Calculated properties

compound, symmetry, system, functional, remark, result
TiWCu2, P4mm, -, GGA-PBEsol, -, density of states within about 0.4 eV of the Fermi level 0.921 states/eV per atom
CoPtSi₄, "R3̄m, no. 166", "substitutional Fe impurity at the Co site (Fe(Co)), 1/4 substitution", r²SCAN, -, density of states within about 0.4 eV of the Fermi level 0.231 states/eV per atom
Co₇Cu₃, "Amm2, no. 38", -, GGA-PBEsol, -, density of states within about 0.4 eV of the Fermi level 0.911 states/eV per atom; spin polarisation near the Fermi level -55.89 %; largest spin moment on one atom 1.644 μB
pseudobrookite iron(III) titanate, -, -, GGA-PBE, not the ground state; doubtful, density of states within about 0.4 eV of the Fermi level 0.299 states/eV per atom
C15 TiCo₂, -, -, r²SCAN, -, density of states within about 0.4 eV of the Fermi level 1.321 states/eV per atom
Nb3CN2, P-6m2, "neutral C vacancy, 24-atom cell", GGA-PBEsol, -, density of states within about 0.4 eV of the Fermi level 0.336 states/eV per atom
YRh₂, "Fd3̄m, no. 227", "substitutional La impurity at the Y site (La(Y)), with 12.5% lanthanum", GGA-PBEsol, -, density of states within about 0.4 eV of the Fermi level 0.701 states/eV per atom
ordered W₀.₅Mo₀.₅Si₂, "Cmme, no. 67", -, optB88-vdW, -, density of states within about 0.4 eV of the Fermi level 0.122 states/eV per atom